Calculated properties

formula; case; functional; remark; Gibbs energy of the reactant complex relative to the separated reactants (25 °C) [kJ/mol]; Gibbs energy of the first transition state relative to the separated reactants (Si-F forms and 2 H transfers, 25 °C) [kJ/mol]; Gibbs energy of the first intermediate relative to the separated reactants (adduct, 25 °C) [kJ/mol]; Gibbs energy of the second intermediate relative to the separated reactants (with the bond broken and a new group on the center, 25 °C) [kJ/mol]; Gibbs energy of the third transition state relative to the separated reactants (H transfer, 25 °C) [kJ/mol]; Gibbs energy of the product complex relative to the separated reactants (25 °C) [kJ/mol]
cleavage of the SiH2-Si back bond (the Si-Si bond) by aqueous HF2⁻ and NH4⁺ on an edge of a ten-atom Si cluster capped with H, representing a Si(100) face; 1 M pre-complexed etchant, +3 explicit H2O, associative route; PBE0-D3(BJ)/SMD//B3LYP-D4; this method missed its lab check; 22.2; 74.7; 61.7; 97.2; 110.5; -16.5